| Crystal | System | Method | Remark | Highest stable charge [e] |
|---|---|---|---|---|
| baddeleyite (ZrO₂) | defect pair of interstitial F and substitutional N on the O site (Fᵢ–N_O) | HSE06 | N_O–F_i(+6) can rearrange into a lower defect; the host may rearrange around N_O–F_i(+6); N_O–F_i(+6) may not be converged; N_O–F_i can rearrange into a lower defect; shallow levels aren't counted | 6 |